DFT results

When a (10-10)-oriented surface of Rb2NaP (P63/mmc) (d_slab = 18.2 Å) is calculated with hybrid DFT (HSE06) (remark: doubtful: it includes the strain energy of another functional's geometry), the specific surface energy is 0.43 J m⁻².

When the (001) surface of SrPtGe (P213) (6.6 Å film) is calculated with DFT (r2SCAN), the average nearest-neighbor distance ⟨dNN⟩ is 2.593 Å, the vertical distance between the film's topmost and bottommost nuclei is 4.869 Å and the shortest interatomic distance is 2.378 Å.